DFT results

DFT (r2SCAN) gives Ca2 Ga6 Zn1 [C2/m, no. 12] an energy of formation of -0.3 eV/atom. r²SCAN+SOC predicts that Y2ScZr3N6 [C2/m] (remark: doubtful: it includes the strain energy of another functional's geometry) has an energy of formation of -2.0 eV/atom. PET-OMAD-S (machine-learned potential) predicts that Au1 Ca2 Pd1 [Fm-3m, no. 225] has an energy of formation of -0.7 eV/atom. BLYP gives Hf1 O6 Sr2 Zr1 [P4/m, no. 83] an energy of formation of -3.6 eV/atom.